nickel monosilicide [Pnma], self-supporting film (orientation (100), thickness 1.28 nm), 20 atomic layers, both faces Si-terminated and cut 0.87 Å above the next Ni layer, with 5.4 Cl atoms/nm² adsorbed in an ordered layer on the top face, 300 K, current along [001] by DFT (r2SCAN) (remark: not checked against measurements) → Sharvin conductance per unit width 4.35 G₀/nm, ballistic electrical conductance divided by cross-section area 0.264 ×10¹⁵ S/m², ballistic conductance per unit area normalised by its bulk value 0.525, electrical conductivity normalized to the bulk value for the same constant relaxation time 0.272, ballistic conductance relative to the clean film along the same crystal direction 0.690
aluminum [Fm-3m], self-supporting film (orientation (111), thickness 0.69 nm), 3 atomic layers, 300 K, current along [10-1] by RPBE on rescaled r2SCAN geometries (remark: not checked against measurements) → Sharvin conductance per width GSh/W at a Fermi-level offset of -0.1 eV 11.3 G₀/nm
platinum dialuminide [Fm-3m], self-supporting film (orientation (110), thickness 1.25 nm), 6 atomic layers, 300 K, current along [1-10] by PBEsol + non-self-consistent spin-orbit coupling on rescaled r2SCAN geometries (remark: not checked against measurements) → Sharvin conductance per width GSh/W at a Fermi-level offset of -0.2 eV 8.88 G₀/nm, Sharvin conductance per width GSh/W at a Fermi-level offset of -0.1 eV 9.17 G₀/nm, Sharvin conductance per width GSh/W at a Fermi-level offset of +0.1 eV 10.1 G₀/nm, Sharvin conductance per width GSh/W at a Fermi-level offset of +0.2 eV 10.5 G₀/nm
palladium monosilicide [Pnma], self-supporting film (orientation (010), thickness 1.21 nm), 7 atomic layers, 300 K, current along [001] by RPBE on rescaled r2SCAN geometries (remark: not checked against measurements) → Sharvin conductance per unit width 5.69 G₀/nm, ballistic electrical conductance divided by cross-section area 0.361 ×10¹⁵ S/m², ballistic conductance per unit area normalised by its bulk value 0.817, electrical conductivity normalized to the bulk value for the same constant relaxation time 0.512
tungsten carbide [P-6m2], self-supporting film (orientation (0001), thickness 0.71 nm), 5 atomic layers, both faces W-terminated, with 6.8 O atoms/nm² adsorbed in an ordered layer on the top face, 300 K, current along [1-100] by PBEsol + non-self-consistent spin-orbit coupling on rescaled r2SCAN geometries (remark: not checked against measurements) → Sharvin conductance per width GSh/W at a Fermi-level offset of -0.2 eV 4.83 G₀/nm, Sharvin conductance per width GSh/W at a Fermi-level offset of -0.1 eV 4.73 G₀/nm, Sharvin conductance per width GSh/W at a Fermi-level offset of +0.1 eV 4.75 G₀/nm, Sharvin conductance per width GSh/W at a Fermi-level offset of +0.2 eV 4.58 G₀/nm
titanium nitride [Fm-3m], self-supporting film (orientation (100), thickness 1.06 nm), 5 atomic layers, with 5.6 O atoms/nm² adsorbed in an ordered layer on the top face, 300 K, current along [011] by DFT (r2SCAN) (remark: not checked against measurements; partly reconstructed from the ideal cut) → Sharvin conductance per width GSh/W at a Fermi-level offset of -0.2 eV 11.9 G₀/nm, Sharvin conductance per width GSh/W at a Fermi-level offset of -0.1 eV 12.3 G₀/nm, Sharvin conductance per width GSh/W at a Fermi-level offset of +0.1 eV 14.2 G₀/nm, Sharvin conductance per width GSh/W at a Fermi-level offset of +0.2 eV 15.6 G₀/nm
diplatinum silicide [I4/mmm], self-supporting film (orientation (112), thickness 0.81 nm), 4 atomic layers, 300 K, current along [11-1] by PBEsol on rescaled r2SCAN geometries (remark: not checked against measurements) → Sharvin conductance per unit width 8.76 G₀/nm, ballistic electrical conductance divided by cross-section area 0.836 ×10¹⁵ S/m², ballistic conductance per unit area normalised by its bulk value 1.03, electrical conductivity normalized to the bulk value for the same constant relaxation time 0.843
Al3Ru2 [I4/mmm], self-supporting film (orientation (001), thickness 2.14 nm), 15 atomic layers, both faces Al-terminated and cut 1.26 Å above the next Ru layer, 300 K, current along [110] by PBEsol + non-self-consistent spin-orbit coupling on rescaled r2SCAN geometries (remark: not checked against measurements) → Sharvin conductance per unit width 13.5 G₀/nm, ballistic electrical conductance divided by cross-section area 0.491 ×10¹⁵ S/m², ballistic conductance per unit area normalised by its bulk value 0.961, electrical conductivity normalized to the bulk value for the same constant relaxation time 1.06
Al3Pt2 [P-3m1], self-supporting film (orientation (01-12), thickness 1.48 nm), 21 atomic layers, 300 K, current along [01-1-1] by PBEsol on rescaled r2SCAN geometries (remark: not checked against measurements) → Sharvin conductance per width GSh/W at a Fermi-level offset of -0.2 eV 6.08 G₀/nm, Sharvin conductance per width GSh/W at a Fermi-level offset of -0.1 eV 6.34 G₀/nm, Sharvin conductance per width GSh/W at a Fermi-level offset of +0.1 eV 4.84 G₀/nm, Sharvin conductance per width GSh/W at a Fermi-level offset of +0.2 eV 4.70 G₀/nm
ditungsten nitride [I4_1/amd], self-supporting film (orientation (101), thickness 0.75 nm), 12 atomic layers, both faces W-terminated and cut 0.94 Å above the next N/W layer, 300 K, current along [1-1-1] by PBEsol on rescaled r2SCAN geometries (remark: not checked against measurements; functionals differ widely on its moments) → Sharvin conductance per unit width 4.80 G₀/nm, ballistic electrical conductance divided by cross-section area 0.496 ×10¹⁵ S/m², ballistic conductance per unit area normalised by its bulk value 0.589, electrical conductivity normalized to the bulk value for the same constant relaxation time 0.344
TaC [Fm-3m], free-standing 2.9 nm thick (100) film, 13 atomic layers, 300 K, current along [011] by PBEsol on rescaled r2SCAN geometries (remark: not checked against measurements) → Sharvin conductance per unit width 38.3 G₀/nm, ballistic electrical conductance divided by cross-section area 1.03 ×10¹⁵ S/m², ballistic conductance per unit area normalised by its bulk value 0.948, electrical conductivity normalized to the bulk value for the same constant relaxation time 0.874
MoP [P-6m2], free-standing 1.13 nm thick (11-20) film, 7 atomic layers, with 5.6 Cl atoms/nm² adsorbed in an ordered layer on the top face, 300 K, current along [0001] by PBEsol on rescaled r2SCAN geometries (remark: not checked against measurements; functionals differ widely on its moments; the adsorbed atoms are so close that they probably repel and overlap) → Sharvin conductance per unit width 7.96 G₀/nm, ballistic electrical conductance divided by cross-section area 0.548 ×10¹⁵ S/m², ballistic conductance per unit area normalised by its bulk value 0.723, electrical conductivity normalized to the bulk value for the same constant relaxation time 0.332, percentage of ballistic conductance from the spin channel that dominates transport 51 %
ditantalum nitride [P-3m1], self-supporting film (orientation (01-11), thickness 0.7 nm), 9 atomic layers, both faces Ta-terminated and cut 0.18 Å above the next N layer, 300 K, current along [11-2-3] by PBEsol on rescaled r2SCAN geometries (remark: not checked against measurements) → Sharvin conductance per width GSh/W at a Fermi-level offset of -0.2 eV 4.90 G₀/nm, Sharvin conductance per width GSh/W at a Fermi-level offset of -0.1 eV 4.33 G₀/nm, Sharvin conductance per width GSh/W at a Fermi-level offset of +0.1 eV 4.41 G₀/nm, Sharvin conductance per width GSh/W at a Fermi-level offset of +0.2 eV 4.86 G₀/nm
ditantalum silicide [I4/mcm], self-supporting film (orientation (101), thickness 0.39 nm), 6 atomic layers, both faces Ta-terminated and cut 0.34 Å above the next Si layer, 300 K, current along [010] by DFT (r2SCAN) (remark: not checked against measurements) → Sharvin conductance per width GSh/W at a Fermi-level offset of -0.2 eV 4.45 G₀/nm, Sharvin conductance per width GSh/W at a Fermi-level offset of -0.1 eV 3.73 G₀/nm, Sharvin conductance per width GSh/W at a Fermi-level offset of +0.1 eV 3.10 G₀/nm, Sharvin conductance per width GSh/W at a Fermi-level offset of +0.2 eV 2.54 G₀/nm
iridium monosilicide [Pnma], self-supporting film (orientation (101), thickness 1.66 nm), 24 atomic layers, both faces Ir-terminated and cut 0.21 Å above the next Si layer, 300 K, current along [010] by PBEsol on rescaled r2SCAN geometries (remark: not checked against measurements; functionals differ widely on its moments) → Sharvin conductance per unit width 13.7 G₀/nm, ballistic electrical conductance divided by cross-section area 0.640 ×10¹⁵ S/m², ballistic conductance per unit area normalised by its bulk value 0.923, electrical conductivity normalized to the bulk value for the same constant relaxation time 0.749
TiSi2 [Fddd], free-standing 0.62 nm thick (010) film, with a the shortest axis and c the longest, 9 atomic layers, both faces Si-terminated and cut 0.72 Å above the next Ti layer, with 4.9 N atoms/nm² adsorbed in an ordered layer on the top face, 300 K, current along [100] by RPBE on rescaled r2SCAN geometries (remark: not checked against measurements; partly reconstructed from the ideal cut) → Sharvin conductance per unit width 2.38 G₀/nm, ballistic electrical conductance divided by cross-section area 0.296 ×10¹⁵ S/m², ballistic conductance per unit area normalised by its bulk value 0.448, electrical conductivity normalized to the bulk value for the same constant relaxation time 0.210, ballistic conductance relative to the clean film along the same crystal direction 0.599
Au [Fm-3m], free-standing 0.71 nm thick (111) film, 3 atomic layers, with 6.8 F atoms/nm² adsorbed in an ordered layer on the top face, 300 K, current along [1-21] by DFT (r2SCAN) (remark: not checked against measurements) → Sharvin conductance per width GSh/W at a Fermi-level offset of -0.2 eV 6.53 G₀/nm, Sharvin conductance per width GSh/W at a Fermi-level offset of -0.1 eV 6.63 G₀/nm, Sharvin conductance per width GSh/W at a Fermi-level offset of +0.1 eV 6.72 G₀/nm, Sharvin conductance per width GSh/W at a Fermi-level offset of +0.2 eV 6.75 G₀/nm
ruthenium monosilicide [Pm-3m], self-supporting film (orientation (110), thickness 2.27 nm), 11 atomic layers, 300 K, current along [001] by RPBE on rescaled r2SCAN geometries (remark: not checked against measurements) → Sharvin conductance per width GSh/W at a Fermi-level offset of -0.2 eV 18.4 G₀/nm, Sharvin conductance per width GSh/W at a Fermi-level offset of -0.1 eV 19.0 G₀/nm, Sharvin conductance per width GSh/W at a Fermi-level offset of +0.1 eV 17.4 G₀/nm, Sharvin conductance per width GSh/W at a Fermi-level offset of +0.2 eV 16.2 G₀/nm
purple plague [Fm-3m], self-supporting film (orientation (100), thickness 0.8 nm), 5 atomic layers, both faces Al-terminated, 300 K, current along [001] by RPBE on rescaled r2SCAN geometries (remark: not checked against measurements) → Sharvin conductance per width GSh/W at a Fermi-level offset of -0.2 eV 9.35 G₀/nm, Sharvin conductance per width GSh/W at a Fermi-level offset of -0.1 eV 10.1 G₀/nm, Sharvin conductance per width GSh/W at a Fermi-level offset of +0.1 eV 10.1 G₀/nm, Sharvin conductance per width GSh/W at a Fermi-level offset of +0.2 eV 9.84 G₀/nm